Q: What does r2SCAN give for SrCaAgSi3 (Fmmm)?
A: The closest Si–Si contact distance is 2.32 Å, the minimum Ag–Si interatomic distance is 2.48 Å, the minimum Ca–Si interatomic distance is 3.20 Å and the minimum Sr–Ag interatomic distance is 3.31 Å.